According to RPBE on rescaled r2SCAN geometries, a free-standing [010] nanowire (d = 0.47 nm) of orthorhombic palladium silicide PdSi [No. 62] (4-atom Pd2Si2 repeat unit) has a density of states at the Fermi level (broadened, with the Fermi level inside its gap) of 0.235 states/(eV atom).